the surface reaction CCHCHCHC* + O* ⟶ CCHCCHC* + OH* on the Ru(0001) slab was studied in optB88-vdW//rev-vdW-DF2 (remark: the same calculation in rev-vdW-DF2 missed its lab check; the barrier may be too low, as DFT didn't follow the whole path), where its reaction barrier referenced to the separately adsorbed reactants equals 2.54 eV. Within r²SCAN+rVV10//rev-vdW-DF2, the surface reaction (CH3)2NNH2* + O* ⟶ CH3N(CH2)NH2* + OH* on the Mo(110) slab (remark: the same calculation in rev-vdW-DF2 missed its lab check) is found to have a reaction barrier referenced to the separately adsorbed reactants of 1.34 eV.